At the DD-r2SCAN level, C_N in cubic BN (net spin 1 μB at charge 0 and 0 μB at charge -1) (remark: such values missed their lab check) shows a 1D effective phonon energy ħΩ, charge 0, 0/-1 CCD of 109 meV, a relaxation energy in charge state -1, from the equilibrium geometry of charge state 0 of 1.04 eV, a S (q = -1, from the q = 0 geometry) of 7.2, a 1D effective phonon energy ħΩ, charge -1, 0/-1 CCD of 143 meV and a PL FWHM (0 K, electron capture, initial charge 0) of 0.90 eV. According to rev-vdW-DF2, CH₃CH₂I(ad) → CH₂CH₂I(ad) + H(ad) on EtCp/Ir(111) (EtCp precoverage 1.9 × 10¹⁴ cm⁻²) (1.61 nm² cell) (remark: this method missed its lab check on clean surfaces' barriers; further bonds break past the saddle) has a reaction barrier measured from the adsorbed reactant of 0.30 eV and an ETS − E(separately adsorbed products) of 0.26 eV. At the HSE06 hybrid DFT level, the (C_N + O_N) complex in AlN (charge -1, spin 1/2, about Cs symmetry, nucleus: Al with 3 N at 1.90 to 1.95 Å and 1 O at 2.02 Å, with the most spin, mean of 2 alike) (remark: this charge is never the stable one) shows a ²⁷Al quadrupolar coupling constant of 8.48 MHz, a η of 0.07, a net spin within the atom's Voronoi cell of 0.212 electrons, a spin-up minus spin-down s occupation in the atom's PAW sphere of 0.023 electrons, a p contribution to the site's PAW-sphere spin magnetisation of 0.039 electrons and an integrated d spin density inside the atomic PAW sphere of 0.014 electrons. According to binary-encounter-Bethe (BEB) theory on G0W0 levels//ωB97X-D3(BJ), gaseous RhHCl (name: chlorohydridorhodium) (remark: not checked against measurements) has a total electron impact ionisation cross-section at 70 eV of 10.7 Å², a total electron impact ionisation cross-section at 100 eV of 10.4 Å², a total electron impact ionisation cross-section at 200 eV of 8.29 Å², a total electron impact ionisation cross-section at 500 eV of 4.91 Å² and a total electron impact ionisation cross-section at 1000 eV of 2.99 Å². According to r2SCAN meta-GGA, S at the Σ5 (001) twist grain boundary in fcc Rh (substituting for Rh 0.8 Å from the boundary plane, one solute atom per 0.72 nm²) (remark: this method missed its lab check) has a solute binding energy relative to a substitutional site in bulk Rh, negative if bound of -1.37 eV. At the r2SCAN+rVV10 level, a Si atom (in C4H12NSi; bonded to 2 H and N, and to O of the surface) of the adsorbed product of the step O-H* + SiH2(NEt2)2 → O-SiH2(NEt2)* + HNEt2 on TiO₂(001) (anatase, hydroxylated, terminal OH at 4.7 nm⁻²) (coverage 0.78 per nm²) (remark: the real surface's full reconstruction is left out; the product may have lower forms) shows a length of the Si–H bond of 1.48 angstrom, a length of the Si–N bond of 1.69 angstrom, an adsorbate–surface Si–O bond length of 1.68 angstrom and a z coordinate relative to the highest non-hydrogen atom of the slab without adsorbate of 1.7 angstrom. At the rev-vdW-DF2//r2SCAN+rVV10 level, the removal of one surface atom as TiCl4(g) on initially bare tetragonal SrTiO3(001), SrO-ended, after replacing 5.0 O per nm² by 2 Cl each (1.21 nm² cell) (remark: not checked against measurements; a rebuilt layer, which a real surface needn't reach; an upper bound) shows an E_removal (easiest site found, any ligands from the surface) of 6.90 eV. According to r2SCAN-D4//ωB97X-D3(BJ), the gas-phase dissociative electron attachment e⁻ + InCl₂(hfac) → InCl₂ + hfac⁻ (hfac: hexafluoroacetylacetonato) (remark: not checked against measurements) has a minimum energy thermochemically required for the reaction at 0 K of -0.34 eV. At the r2SCAN on r2SCAN+rVV10 geometries level, the reaction Si-OH + HBr → Si-Br + H2O of one molecule with one Si-OH bond in non-crystalline SiO₂ with 1 mol of OH per 6 mol of Si (simulation cell Si₃₆O₇₅H₆) (at one 1.61 Å bond picked as typical, with the attacked Si bonded to 4 O, and the leaving O to 1 H and 1 Si at an angle of 121° to the bond) (remark: the same calculation in r2SCAN+rVV10 missed its lab check on reaction energies; the glass is a bond-switching model; includes a lasting rearrangement of the glass) shows an E_products − E_reactants (free molecule and empty glass as reactants, byproduct removed to the gas phase) of 0.82 eV. At the r2SCAN+rVV10 level, the etch step HBr(g) → Br (on 3 Ti) + H (on 3 Ti) (HBr breaking its H-Br bond) on Ti-terminated TiN(111) slab, bare (0.93 nm² cell) (remark: not checked against measurements; its electronic state is in doubt; r2SCAN+rVV10's magnetism here may be an artefact) shows a reaction energy with the separated reactants as the zero of energy of -4.05 eV. According to r2SCAN meta-GGA, an In atom (bonded to 5 O and 1 H; to 5 O without the defect; 1.98 Å from the defect) at interstitial H (charge -1; as H on metal; nearest metals Zn at 1.7 Å, In at 2.0 Å, Zn at 2.5 Å, Zn at 3.2 Å and In at 3.3 Å) in amorphous In-Zn-O with In:Zn = 5:1 (remark: not checked against measurements; a learned potential made the glass; usually not the lowest form at this charge; without the cell's charged background, about 0.2 eV higher per unit of positive charge; with the core hole its sign may differ) has an initial-state In 1s core-level shift (CLS) from the mean In binding energy in the defect-free film of -0.28 eV and an initial-state In 1s core-level binding energy shift relative to the same atom in the defect-free structure of -0.11 eV. At the RPBE//rev-vdW-DF2 level, the AlH₂(acac) surface species on the (111) facet of Pt (acac: acetylacetonate) (remark: the same calculation in rev-vdW-DF2 missed its lab check) shows a ΔE_ads (negative for stable adsorption) of 1.30 eV and a formation energy referenced to solid Al and gas-phase CH₄, H₂O and H₂ of 6.49 eV. According to HSE06 on r2SCAN+rVV10 geometries, a bilayer of GaSe-type GaInS2 (S-Ga-In-S from the bottom) on SnSe2 in AbC BaaB stacking (sites lettered from the bottom, anions in capitals, strained to a common lattice) (remark: not checked against measurements) has a calculated band-gap energy of 1.38 eV. At the PBEsol on HSE06 geometries level, an O vacancy (charge 0; 5.4 Å into the amorphous SiO2 from the interface at the C face (000-1) of 4H-SiC; nearest its centre are Si at 1.4 Å, Si at 1.4 Å and O at 2.2 Å) in a stack of nitrided SiO2 on the polar faces of 4H-SiC (remark: atoms' shifts narrowly missed their lab check; one small model of the interface) shows an initial-state ΔBE(Si 2p) due to the defect (single atom, lower ΔBE of 2 site types 4.2 Å from defect center) of 0.02 eV, a defect-induced Si 2p XPS binding energy shift in the initial-state approximation for the one atom of the higher-valued of 2 types located 4.2 Å from the center of the defect of 0.10 eV and a defect-induced initial-state Si 2p core-level shift for one atom 4.3 Å from the defect center of 0.07 eV. At the RPBE level, vacancy-mediated Ag diffusion on the Ni sublattice in Ni (path: the lowest for long-range travel) shows a diffusion energy barrier of 1.11 eV. According to r2SCAN molecular dynamics, one impact of a neutral 25 eV He atom on bromine-terminated silicon (100) in the 2×1 reconstruction (one Br at each end of every dimer) (incident along the normal, aimed at a point 0.1 Å from the highest Si atom, on a line that passes 0.77 Å from Br 2.1 Å above the top and 0.10 Å from Si at the top, slab at 0 K) (remark: the slab is thin for this impact; one trajectory, not a mean) has a final Ek(remaining atoms) at t = 166 fs of 2.65 eV, a change in potential energy ΔU at the end of the trajectory, t = 166 fs of 4.54 eV and an energy transferred to the surrounding solid, modelled by damping, over the full 166 fs trajectory of 0.73 eV.